Computed values

crystal & symmetry & method & result \\
\hline
intermetallic La2Ag2Sn3 & Cmcm, orthorhombic & r²SCAN & La 5d contribution to N(EF) in states per eV per La atom 0.41; La 4f contribution to N(EF) in states per eV per La atom 0.089; Ag 4d contribution to N(EF) in states per eV per Ag atom 0.035; Sn 5s contribution to N(EF) in states per eV per Sn atom 0.017; Sn 5p contribution to N(EF) in states per eV per Sn atom 0.19 \\
tantalum iron boride Ta4FeB & P4/mcc, tetragonal & r²SCAN & theoretical fundamental gap including spin–orbit effects 0.00 eV \\
intermetallic Ag3Zn2Ga6 & R-3m, rhombohedral & r²SCAN & compression modulus 77 GPa \\
intermetallic Y5MgGa4 & P4/mmm, tetragonal & r²SCAN & free-carrier plasma energy without interband screening 3.14 eV; smallest eigenvalue of the unscreened plasma frequency tensor 2.42 eV; lowest volume plasmon energy Ep 13.35 eV; −ε′/ε″ (633 nm) 0.13; solar absorptance αs (opaque) 39 %; visible light transmittance of a 10 nm film 17 % \\
intermetallic Cu2ZrIn & P63/mmc, hexagonal & r²SCAN & absorptive part ε2 of the interband dielectric function averaged from 800 to 2500 nm 19 \\
intermetallic TiOs3Be8 & P3m1, trigonal & r²SCAN & imaginary part of the interband dielectric function at 0.5 eV 82; imaginary part of the interband dielectric function at 0.75 eV 35; imaginary part of the interband dielectric function at 1 eV 32; imaginary part of the interband dielectric function at 1.25 eV 29; imaginary part of the interband dielectric function at 1.5 eV 24; imaginary part of the interband dielectric function at 2 eV 24 \\
GdTaO4 & I41/a & r²SCAN & Bader partial charge averaged over Gd sites 2.25 e; Bader partial charge averaged over Ta sites 2.91 e; Bader partial charge averaged over O sites -1.29 e \\
NbVSe4 & P-6m2 & r2SCAN+rVV10 & magnetic moment 0.31 μB/atom \\
lanthanum ruthenium nitride La3RuN & Pnma, orthorhombic & r²SCAN & N(EF) 0.54 per eV per atom \\
NbFeOsAl & F-43m & r²SCAN & average volume per atom 13.9 Å³ per atom \\
Sr3B2N4 & P212121, orthorhombic & r²SCAN & energy separation between the two highest valence bands 0.00 eV \\
intermetallic Pd2AuZn & Fm-3m, cubic & r²SCAN & L* value 81; CIELAB a* (+ red, − green) -1; CIELAB b* (+ yellow, − blue) 4; chroma (C*ab) 4 \\
AlPO4 (aluminium phosphate) & P6222, hexagonal & r²SCAN & energy separation between the two highest valence bands 0.00 eV \\
BaMgRhIn3 & Pmma & r²SCAN & theoretical band-gap energy 0.00 eV \\
RaSb2F12 & C2, monoclinic & r2SCAN+rVV10 & energy separation between the two highest valence bands 0.03 eV \\
Pd6Ag5Bi & Cmmm & r²SCAN & free-carrier plasma energy without interband screening 4.69 eV; smallest eigenvalue of the unscreened plasma frequency tensor 4.26 eV; −ε′/ε″ (633 nm) 0.40; solar absorptance αs (opaque) 35 %; visible light transmittance of a 10 nm film 27 %; spectral width of the hyperbolic regime 0.00 eV \\